First-principles data

compound; symmetry; system; functional; remark; result
nitrided SiO2 on Si(110); -; "Si atom (bonded to 4 O at 1.61 to 1.63 Å; 1.4 Å into the amorphous SiO2 from the interface) in a stack"; r²SCAN ΔSCF on HSE06 geometries; "atoms' shifts narrowly missed their lab check; one small model of the interface; the frozen core made Si's shifts 12% too large in test molecules; includes this model's interface dipole"; core-level Si 2p binding-energy shift (relative to the mean line inside the Si) 3.85 eV
SiO2/4H-SiC(11-20); -; "Si atom (bonded to 1 F at 1.60 Å and 3 C at 1.83 to 1.86 Å; bonded to the added F; 0.9 Å into the 4H-SiC from the interface) at a Si dangling bond (backed by three C) with added F (charge 0; 0.2 Å into the 4H-SiC from the interface) in a stack"; r²SCAN ΔSCF on HSE06 geometries; "atoms' shifts narrowly missed their lab check; one small model of the interface; the frozen core made Si's shifts 12% too large in test molecules"; core-level Si 2p binding-energy shift (relative to the mean line inside the 4H-SiC without the defect) 0.75 eV
diamond cubic Si; -; substitutional oxygen (OSi), charge 0, atom: Si with 1 O at 1.69 Å and 3 Si at 2.34 to 2.47 Å, 1.7 Å from the defect; HSE06 ΔSCF on r²SCAN geometries; "such values missed their lab check; one k-point can split like atoms by about 0.3 eV; the frozen core may make Si's shifts 10 to 20% too large"; core-level Si 2p binding-energy shift (relative to the perfect crystal) 1.09 eV
Si2N2O; Cmc2_1; fluorine–oxygen defect pair (FO–ON), charge 0, atom: Si with 1 F at 1.64 Å, 2 N at 1.77 Å and 1 Si at 2.46 Å, 1.1 Å from the defect; PBEsol ΔSCF on r²SCAN geometries; "such values missed their lab check; the frozen core may make Si's shifts 10 to 20% too large"; core-level Si 2p binding-energy shift (relative to the perfect crystal) -0.13 eV